D022 tantalum trialuminide, substitutional Hg impurity at the Al site (site 1 of 2), on 1 of 27 sublattice sites | HSE06 hybrid DFT | DOS within ~0.4 eV of E_F 0.158 states/eV per atom
Au4Al3 (space group I4/mmm), neutral H interstitial, 35-atom cell | DFT (PBEsol) | DOS within ~0.4 eV of E_F 0.188 states/eV per atom
VTiHfSe6, neutral vacant Se site (next to 1 Hf and 2 Ti) in a sheet, 27-site supercell | DFT (PBEsol) | DOS within ~0.4 eV of E_F 0.441 states/eV per atom | spin polarization P close to the Fermi level 31.09 % | net μ_spin per cell 4.734 Bohr magnetons | largest local magnetic moment (spin contribution) 1.275 Bohr magnetons
Ti4ZnAl11 (space group P4mm), Cd substituting for Al (site 4 of 7), 4.55% Cd | DFT (PBEsol) | DOS within ~0.4 eV of E_F 0.402 states/eV per atom
Pd6ZrSi4 (space group No. 187), substitutional Cd impurity at the Pd site (11-fold site), on 1 of 36 sublattice sites | DFT (PBEsol) | DOS within ~0.4 eV of E_F 0.389 states/eV per atom
Ti3HfC2N2 (space group No. 47), neutral vacant N site (next to 2 Hf and 4 Ti), 32-site supercell | rev-vdW-DF2 | DOS within ~0.4 eV of E_F 0.290 states/eV per atom
In7Pt3 (space group No. 229), substitutional Al impurity at the Pt site, on 1 of 12 sublattice sites | r2SCAN+rVV10 | DOS within ~0.4 eV of E_F 0.203 states/eV per atom
Hf2Ta4C5 (space group C2/m), B substituting for C (next to 6 Hf), 1 in 15 | HISS | DOS within ~0.4 eV of E_F 0.223 states/eV per atom
Sc3Se (space group No. 62) | HSE06 hybrid DFT | DOS within ~0.4 eV of E_F 0.646 states/eV per atom
ZrY2CaP4 (space group No. 10), neutral vacant Y site (site 1 of 2), 32-site supercell | MS-PBEl | DOS within ~0.4 eV of E_F 0.323 states/eV per atom
UOs2Si2 (space group Fmmm) | PBEsol+SOC | DOS within ~0.4 eV of E_F 1.113 states/eV per atom | largest local magnetic moment (spin contribution) 0.851 Bohr magnetons | maximum absolute m_orb over all atomic sites 1.299 Bohr magnetons
W6Ti (space group No. 166), substitutional Hf impurity at the Ti site, on 1 of 4 sublattice sites | optB88-vdW | DOS within ~0.4 eV of E_F 0.465 states/eV per atom